Calculated properties

Formula  System  Method  Remark  Result
amorphous SiO2 with 4.1 OH per nm²  band of the O-H stretch of hydrogen-bonded OH bonded to Si (the highest in wavenumber of 3 such; one mode per cell) at the reacting site after the step O-H* + SiMe3(NEt2) → O-SiMe2(NEt2)* + CH4, 1.5 nm² cell  rev-vdW-DF2  such values missed their lab check in r2SCAN+rVV10; one small patch, and a learned potential made the glass; the product may have lower forms  harmonic frequency 3301 cm-1
perovskite PbTiO3 with 2 Ti replaced by Zr in a supercell of 8 formula units  one quasi-random cell, stress-free, space group P4mm, pseudocubic axes a ≤ b ≤ c  GGA-PBEsol  not checked against measurements; functionals give different forms of the perovskite cell; includes local shifts around the defects  mean Ti polar displacement ⟨u_a⟩ 0.000 Å; average Ti polar off-centering along b 0.000 Å; c component of the average Ti polar displacement 0.375 Å
a shorted capacitor of polar (Pca21) Hf0.5Zr0.5O2 (111) between Ir(111) electrodes  6 cation planes thick, ordered alloy, fcc Ir strained to fit the film, abrupt single-domain model, polarization counted from cubic fluorite, with 1/2 O removed and 1/2 F added for each outermost cation at its top interface, at the bottom electrode  PBEsol with a finer k-mesh on r²SCAN+rVV10 geometries  the same calculation in r2SCAN+rVV10 missed its lab check; includes any change in the interface's bonding  switching-induced shift of the electron injection barrier (P away from minus toward the electrode) -0.16 eV
Ga on Hf's site near the interface of amorphous HfO2 on amorphous InGaZnO4  2.0 Å into the amorphous HfO2 from interface 2, at a site bonded to 6 O  HSE  one site in one model  total spin magnetization in charge state 0 1 Bohr magnetons; d_min of the Ga atom (bond to O, q = 0) 1.805 Å; IAO atomic charge of Ga for the defect in charge state 0 1.04 e; Hirshfeld spin on the main spin-bearing atom, O, q = 0 0.47 Bohr magnetons